Computed values

We ran r2SCAN+D3(BJ) on an ultrathin sheet of Ni<sub>5</sub>Se<sub>2</sub>Si (space group I4/mmm) (2-layer) and found that its average distance from each atom to its closest neighbor is 2.345 Å, its thickness t measured between outermost atomic centres is 15.20 Å and its mean layer spacing is 8.845 Å.
When the (11-20) surface of CsGeBiBr6 (space group P312) (3.6 Å film) is calculated with DFT-PBEsol, the average distance from each atom to its closest neighbor is 2.734 Å, the slab thickness d between the centres of the outermost atoms is 3.930 Å and the shortest interatomic contact is 2.456 Å.
We ran DFT (r2SCAN) on a (110) slab of AlMo<sub>2</sub>Ti (space group F-43m) (4.4 Å thin film) and found that its average distance from each atom to its closest neighbor is 2.518 Å, its slab thickness d between the centres of the outermost atoms is 2.754 Å and its shortest interatomic contact is 2.463 Å.
When a sheet of GaSe2 (space group P-1) (1 layer) is calculated with HSE06+D3, the average distance from each atom to its closest neighbor is 2.377 Å, the thickness t measured between outermost atomic centres is 2.972 Å, the a is 3.839 Å and the unit-cell parameter b is 7.814 Å.
When a (11-20) slab of Au<sub>2</sub>Ga<sub>2</sub>HfLa (space group P-6m2) (8.9 Å thin film) is calculated with DFT (r2SCAN), the average distance from each atom to its closest neighbor is 2.758 Å, the slab thickness d between the centres of the outermost atoms is 7.060 Å and the shortest interatomic contact is 2.518 Å.
We ran DFT (r2SCAN) on the (001) surface of Ti4NbCN4 (space group I4/mmm) (10.6 Å film) and found that its average distance from each atom to its closest neighbor is 2.083 Å, its slab thickness d between the centres of the outermost atoms is 8.675 Å and its shortest interatomic contact is 1.981 Å.
We ran DFT-PBEsol on a thin (11-20)-oriented layer of CaIrLa<sub>2</sub> (thickness t ≈ 8 Å (ordered-cell indices), Ba substitution at the outermost Ca sites) and found that its average distance from each atom to its closest neighbor is 3.056 Å, its thickness t measured between outermost atomic centres is 6.623 Å and its nearest-neighbour distance from a substitution site to the rest of the slab is 4.183 Å.
We ran DFT (r2SCAN) on a (100) slab of Hf<sub>2</sub>Mg<sub>3</sub>N<sub>6</sub>Ta (space group C2/m) (13.3 Å thin film) and found that its average distance from each atom to its closest neighbor is 2.152 Å, its slab thickness d between the centres of the outermost atoms is 11.14 Å and its shortest interatomic contact is 2.081 Å.
When a (100) slab of AgAlCd<sub>2</sub>S<sub>4</sub> (space group I-42m) (14.3 Å thin film) is calculated with hybrid DFT (HSE06), the average distance from each atom to its closest neighbor is 2.340 Å, the slab thickness d between the centres of the outermost atoms is 14.69 Å and the shortest interatomic contact is 2.193 Å.
When an ultrathin sheet of HfS<sub>3</sub>Se<sub>3</sub>Sn<sub>2</sub> (space group R3) (3-layer) is calculated with HSE06+D3, the average distance from each atom to its closest neighbor is 2.576 Å, the thickness t measured between outermost atomic centres is 15.62 Å and the mean layer spacing is 6.316 Å.
When a (0001) slab of CrRh<sub>3</sub> (space group P6<sub>3</sub>/mmc) (4.2 Å thin film) is calculated with DFT (r2SCAN) (remark: doubtful), the average distance from each atom to its closest neighbor is 2.599 Å, the slab thickness d between the centres of the outermost atoms is 2.104 Å and the shortest interatomic contact is 2.599 Å.
When a (11-20) slab of AuLuSi (space group P-6m2) (6.4 Å thin film) is calculated with DFT (r2SCAN), the average distance from each atom to its closest neighbor is 2.663 Å, the slab thickness d between the centres of the outermost atoms is 4.610 Å and the shortest interatomic contact is 2.524 Å.
We ran DFT (r2SCAN) on a (100) slab of Al<sub>2</sub>CuNiRu (space group I4mm) (4.4 Å thin film) and found that its average distance from each atom to its closest neighbor is 2.462 Å, its slab thickness d between the centres of the outermost atoms is 2.981 Å and its shortest interatomic contact is 2.424 Å.
When a (100) slab of Al<sub>3</sub>P<sub>2</sub>Sb (space group Imm2) (12.1 Å thin film) is calculated with hybrid DFT (HSE06), the average distance from each atom to its closest neighbor is 2.398 Å, the slab thickness d between the centres of the outermost atoms is 11.00 Å and the shortest interatomic contact is 2.313 Å.
We ran DFT-PBEsol on a thin (10-10)-oriented layer of Bi<sub>2</sub>PdSn<sub>3</sub>Sr<sub>3</sub> (thickness t ≈ 14 Å (ordered-cell indices), Ba substitution at the outermost Sr sites) and found that its average distance from each atom to its closest neighbor is 3.044 Å, its thickness t measured between outermost atomic centres is 12.83 Å and its nearest-neighbour distance from a substitution site to the rest of the slab is 3.173 Å.
We ran DFT (r2SCAN) on the (101) surface of Nb5IrRh4 (space group P4/mmm) (11.2 Å film) and found that its average distance from each atom to its closest neighbor is 2.683 Å, its slab thickness d between the centres of the outermost atoms is 10.52 Å and its shortest interatomic contact is 2.620 Å.
We ran hybrid DFT (HSE06) on a (110) slab of Ba<sub>4</sub>Br<sub>5</sub>Sb (space group C2/m) (19.0 Å thin film) and found that its average distance from each atom to its closest neighbor is 3.243 Å, its slab thickness d between the centres of the outermost atoms is 18.03 Å and its shortest interatomic contact is 3.032 Å.
We ran DFT (r2SCAN) on the (10-10) surface of YZrN2 (space group R-3m) (9.5 Å film) and found that its average distance from each atom to its closest neighbor is 2.194 Å, its slab thickness d between the centres of the outermost atoms is 8.597 Å and its shortest interatomic contact is 1.968 Å.
We ran DFT (r2SCAN) on the (010) surface of Sc2Pt4AlGe (space group Amm2) (5.3 Å film) and found that its average distance from each atom to its closest neighbor is 2.576 Å, its slab thickness d between the centres of the outermost atoms is 3.997 Å and its shortest interatomic contact is 2.468 Å.
When a (11-20) slab of Mn<sub>2</sub>SiY (space group R3m) (11.5 Å thin film) is calculated with DFT-PBEsol, the average distance from each atom to its closest neighbor is 2.412 Å, the slab thickness d between the centres of the outermost atoms is 9.939 Å and the shortest interatomic contact is 2.166 Å.
We ran DFT (r2SCAN) on a (101) slab of AuCa<sub>5</sub>Pd<sub>4</sub> (space group P4/mmm) (13.7 Å thin film) and found that its average distance from each atom to its closest neighbor is 2.925 Å, its slab thickness d between the centres of the outermost atoms is 13.00 Å and its shortest interatomic contact is 2.793 Å.
When a thin (11-20)-oriented layer of Al<sub>4</sub>Co<sub>2</sub>PtRu (t<sub>film</sub> ≈ 8 Å, surface ∥ parent {110}_cubic, outermost Al → Ga) is calculated with DFT-PBEsol, the average distance from each atom to its closest neighbor is 2.472 Å, the thickness t measured between outermost atomic centres is 6.617 Å and the nearest-neighbour distance from a substitution site to the rest of the slab is 2.495 Å.
When a (100) slab of Ir<sub>2</sub>La<sub>2</sub>P<sub>3</sub>Pt<sub>2</sub> (space group I-4m2) (6.1 Å thin film) is calculated with DFT (r2SCAN), the average distance from each atom to its closest neighbor is 2.504 Å, the slab thickness d between the centres of the outermost atoms is 4.485 Å and the shortest interatomic contact is 2.302 Å.
When a (010) slab of MnNaO<sub>4</sub>Rb<sub>2</sub> (space group P2<sub>1</sub>/m) (8.9 Å thin film) is calculated with hybrid DFT (HSE06), the average distance from each atom to its closest neighbor is 2.034 Å, the slab thickness d between the centres of the outermost atoms is 8.283 Å and the shortest interatomic contact is 1.654 Å.
We ran DFT-PBEsol on the (001) surface of Fe2Pt2Pd5 (space group C2/m) (7.8 Å film) and found that its average distance from each atom to its closest neighbor is 2.609 Å, its slab thickness d between the centres of the outermost atoms is 6.864 Å and its shortest interatomic contact is 2.588 Å.
We ran r2SCAN+D3(BJ) on a sheet of Zr2VS4Te2 (space group Cm) (2 layers) and found that its average distance from each atom to its closest neighbor is 2.552 Å, its thickness t measured between outermost atomic centres is 10.61 Å and its mean layer spacing is 6.692 Å.
When a (100) slab of Te<sub>3</sub>Ti<sub>2</sub> (space group C2/m) (6.0 Å thin film) is calculated with DFT (r2SCAN), the average distance from each atom to its closest neighbor is 2.737 Å, the slab thickness d between the centres of the outermost atoms is 3.733 Å and the shortest interatomic contact is 2.679 Å.
We ran DFT (r2SCAN) on a (11-20) slab of NSc<sub>2</sub> (space group R-3m) (9.6 Å thin film) and found that its average distance from each atom to its closest neighbor is 2.126 Å, its slab thickness d between the centres of the outermost atoms is 8.154 Å and its shortest interatomic contact is 2.008 Å.
When a (010) slab of O<sub>3</sub>SSr (space group P2<sub>1</sub>/m) (10.5 Å thin film) is calculated with DFT (r2SCAN), the average distance from each atom to its closest neighbor is 1.729 Å, the slab thickness d between the centres of the outermost atoms is 10.12 Å and the shortest interatomic contact is 1.504 Å.
When the (100) surface of AuSn (space group Pnma) (13.0 Å film) is calculated with DFT (r2SCAN), the average distance from each atom to its closest neighbor is 2.788 Å, the slab thickness d between the centres of the outermost atoms is 11.11 Å and the shortest interatomic contact is 2.759 Å.
We ran DFT-PBEsol on a (110) slab of CoHfRuSc (space group P4mm) (6.7 Å thin film) and found that its average distance from each atom to its closest neighbor is 2.633 Å, its slab thickness d between the centres of the outermost atoms is 4.584 Å and its shortest interatomic contact is 2.518 Å.
We ran DFT (r2SCAN) on a (001) slab of In<sub>2</sub>IrO<sub>6</sub> (space group Pnnm) (13.1 Å thin film) and found that its average distance from each atom to its closest neighbor is 1.960 Å, its slab thickness d between the centres of the outermost atoms is 11.54 Å and its shortest interatomic contact is 1.870 Å.